{"compound": "InGaZnO4 (amorphous, low density, 5.24 g/cm³)", "system": "In atom (bonded to 5 O; to 4 O without the defect; 2.88 Å from the defect) at interstitial H (charge -1; as a hydroxyl; nearest metals Ga at 2.6 Å, In at 2.7 Å, In at 2.7 Å, In at 2.9 Å and Zn at 3.0 Å)", "method": "LAK on r²SCAN geometries", "remark": "such values missed their lab check, which had only other elements; a learned potential made the glass; metals trap two of the electrons, and in HSE06 such forms are almost never as stable as charge +1; includes a lasting rearrangement of the glass; the sign means little, as η is near 1", "¹¹⁵In quadrupolar coupling constant C_Q [MHz]": 243}